{"compound": "model SiOCH: methylated a-SiO2, 2.8 Si-CH3 nm⁻², 1.4 OH nm⁻²", "system": "reaction FC6H4NH2 → C6H5FN* + H* (by N-H scission, opening one of the surface's Si-O bonds), 1.45 nm² slab cell, gas phase at 10 Pa", "method": "transition-state theory on r2SCAN+rVV10", "remark": "this method missed its lab check on sticking probabilities; one patch of a glass that a learned potential made; the slab may have a lower form", "Arrhenius activation energy of the reaction from the adsorbed state (250 °C) [eV]": 1.39, "log10 of the prefactor of the reaction from the adsorbed state in s⁻¹ (250 °C)": 12.2, "log10 of the rate constant of the reaction from the adsorbed state in s⁻¹ (250 °C)": -1.2, "log10 of the reverse rate constant in s⁻¹ (250 °C)": 2.6, "log10 of the forward rate per site in s⁻¹, ignoring the reverse reaction (250 °C)": -6.6}
{"compound": "a-Si3N4 with 4.3 NH2/nm² and 4.3 NH/nm²", "system": "reaction [C2H2O2]H* + RuO4 → [C2H2O2]ORuO2(OH)* at a full inhibitor layer of acetic acid (bound by AcOH + NH2* → C2H3O2* + NH3; 4.3 per nm²), less one molecule per cell,, 1.16 nm² slab cell, gas phase at 10 Pa", "method": "transition-state theory on rev-vdW-DF2//r2SCAN+rVV10", "remark": "not checked against measurements; its edge-sharing tetrahedra may be unusually reactive; one patch of a glass that a learned potential made; the slab has a lower form; with estimated vibrations", "Arrhenius activation energy of the reaction from the adsorbed state (250 °C) [eV]": 1.21, "log10 of the rate constant of the reaction from the adsorbed state in s⁻¹ (250 °C)": 0.1, "log10 of the reverse rate constant in s⁻¹ (250 °C)": -0.3, "log10 of the reaction probability per collision (250 °C)": -11.1}